Calculated properties

Compound  Space group  Method  Result
Ga4Zn3NiLa2  P-4m2  r2SCAN  imaginary dielectric function ε_2 (interband only) at 3 eV 13; imaginary dielectric function ε_2 (interband only) at 5 eV 8.2
skutterudite Ru4EuP12  -  r2SCAN  imaginary dielectric function ε_2 (interband only) at 0.5 eV 21; imaginary dielectric function ε_2 (interband only) at 0.75 eV 21; imaginary dielectric function ε_2 (interband only) at 1 eV 13; imaginary dielectric function ε_2 (interband only) at 1.25 eV 8.0; imaginary dielectric function ε_2 (interband only) at 1.5 eV 6.5; imaginary dielectric function ε_2 (interband only) at 2 eV 8.5
Y6AsSe5  C2/m  r2SCAN  imaginary dielectric function ε_2 (interband only) at 3 eV 1.6; imaginary dielectric function ε_2 (interband only) at 5 eV 6.8
ordered Zr0.25Ti0.75  Pmmn  r2SCAN  imaginary dielectric function ε_2 (interband only) at 0.5 eV 49; imaginary dielectric function ε_2 (interband only) at 0.75 eV 55; imaginary dielectric function ε_2 (interband only) at 1 eV 50; imaginary dielectric function ε_2 (interband only) at 1.25 eV 43; imaginary dielectric function ε_2 (interband only) at 1.5 eV 32; imaginary dielectric function ε_2 (interband only) at 2 eV 30
CaMg2Zn10  Fmmm  r2SCAN  imaginary dielectric function ε_2 (interband only) at 0.5 eV 108; imaginary dielectric function ε_2 (interband only) at 0.75 eV 80; imaginary dielectric function ε_2 (interband only) at 1 eV 62; imaginary dielectric function ε_2 (interband only) at 1.25 eV 51; imaginary dielectric function ε_2 (interband only) at 1.5 eV 42; imaginary dielectric function ε_2 (interband only) at 2 eV 25
CuPaP2  I4/mmm  r2SCAN  imaginary dielectric function ε_2 (interband only) at 3 eV 18; imaginary dielectric function ε_2 (interband only) at 5 eV 11
Nb4CP2  P-62m  r2SCAN  imaginary dielectric function ε_2 (interband only) at 3 eV 18; imaginary dielectric function ε_2 (interband only) at 5 eV 11
Cd3Nb  Pm-3m  r2SCAN  imaginary dielectric function ε_2 (interband only) at 0.5 eV 16; imaginary dielectric function ε_2 (interband only) at 0.75 eV 23; imaginary dielectric function ε_2 (interband only) at 1 eV 20; imaginary dielectric function ε_2 (interband only) at 1.25 eV 16; imaginary dielectric function ε_2 (interband only) at 1.5 eV 14; imaginary dielectric function ε_2 (interband only) at 2 eV 13